DFT results

Mo replacing vanadium (Mo_{V}) in V6WSi (space group Pm-3, #200) (site fraction 1/24) was studied in r²SCAN, where its a equals 4.768 Å, its avg. dopant–NN distance (14 neighbors) equals 2.786 Å and its change in average atomic volume equals 0.603 %.

Within r²SCAN, Fe substituting for Ti (6-fold site) in TiO (space group P-62m) (1 in 18) is found to have an a of 4.982 Å, a lattice parameter c of 2.869 Å, an avg. dopant–NN distance (6 neighbors) of 2.136 Å and a change in average atomic volume of 0.194 %.